With r²SCAN, we obtain for Rh2Nb2Ti3 in I4/mmm a CIELAB lightness of 80, an a* coordinate in CIELAB color space of 6, a b* coordinate in CIELAB colour space of 6 and a CIE 1976 a,b chroma of 9.
With r²SCAN+U shifted to the HSE06 gap, we obtain for Ti3MgO6 in R-3 a refractive index n (λ → ∞) of 2.68, an ε∞ of 7.19, an optical birefringence (λ → ∞) of 0.971, a birefringence at 589 nm of 0.760, an optical absorption edge at 1 μm⁻¹ (direct transitions only) of 1.72 eV and a calculated absorption onset relative to the band gap of 0.04 eV.
Calculations on RhBiSb in P21/c with r²SCAN yield a principal EFG component Vzz at the Sb site of -13.8 ×10²¹ V/m², an EFG asymmetry parameter η at the Sb site of 0.50, a Sb quadrupolar coupling magnitude of 181 MHz and a highest Sb NQR frequency of 51.9 MHz.
With r²SCAN+rVV10 shifted to the HSE06 gap, we obtain for AlRbSe2 in Fddd a refractive index along the a axis at 589 nm of 2.15, a refractive index along the b axis at 589 nm of 2.08 and a refractive index for 589 nm light polarised parallel to the c-axis of 2.07.
With r²SCAN, we obtain for AlGaMg4 in Amm2 a mean Mg Bader volume of 9.3 Å³, a mean Ga Bader volume of 39.6 Å³ and a mean Al Bader volume of 42.4 Å³.
Calculations on La2Y7 in P-31m with r²SCAN yield a second-order elastic constant C11 of 68.8 GPa, a second-order elastic constant C12 of 16.0 GPa, a second-order elastic constant C13 of 16.0 GPa, a second-order elastic constant C33 of 71.3 GPa, a second-order elastic constant C44 of 20.0 GPa and a second-order elastic constant C15 of 11.8 GPa.
Calculations on C4H6CdClN2O4P in P-1 with r²SCAN+rVV10 yield an oxygen 2p occupation number per atom of 5.0, a mean energy of the filled oxygen 2p states measured from the valence band edge of -3.00 eV, a nitrogen 2p occupation number per atom of 3.6, a mean energy of the filled nitrogen 2p states measured from the valence band edge of -4.39 eV, a hydrogen 1s occupation number per atom of 0.5 and a mean energy of the filled hydrogen 1s states measured from the valence band edge of -6.20 eV.
Calculations on AmRbO2 in R-3m with HSE06 yield a calculated smallest direct band-gap energy Eg,dir of 2.18 eV.
Calculations on SnPd2Ni2Si in P4mm with r²SCAN yield a principal EFG component Vzz at the Si site of -1.47 ×10²¹ V/m² and an EFG asymmetry parameter η at the Si site of 0.00.
Calculations on Na2K2TeS in P4mm with r²SCAN+rVV10 yield an effective mass of holes in the a–b plane of 0.88 m_0.
With r²SCAN, we obtain for ZrMnRuRh in F-43m a R(450 nm) of 55 %, a R(550 nm) of 52 %, a R(633 nm) of 57 % and a R(650 nm) of 57 %.
Calculations on InCdAgS3 in Cm with r²SCAN+rVV10 yield a band gap pressure coefficient of 29.1 meV/GPa, a calculated band gap volume deformation potential of -1.80 eV, a calculated dE_g^dir/d ln V of -1.69 eV and a B of 61.9 GPa.
Calculations on Cs2PbCoBr6 in C2/m with r²SCAN+U+rVV10 yield a cesium 5p occupation number per atom of 6.0, a mean energy of the filled cesium 5p states measured from the valence band edge of -7.21 eV, a lead 6s occupation number per atom of 2.0, a mean energy of the filled lead 6s states measured from the valence band edge of -6.30 eV, a lead 6p occupation number per atom of 1.5 and a cobalt 3d occupation number per atom of 7.3.
With r²SCAN, we obtain for Au5Pd2V in Pbam a magnetization M of 0.0 Bohr magnetons per atom.
Calculations on the 237Np Mössbauer spectrum of NpBa2O5 in C2/c with r²SCAN yield a Np Mössbauer shift δ (w.r.t. NpAl2) of -60 mm/s.
Calculations on UAgTlSe4 in P-1 with r²SCAN+rVV10 yield a U spin moment magnitude (with SOC) of 1.56 μB and a total ms (with SOC) of 1.39 μB per formula unit.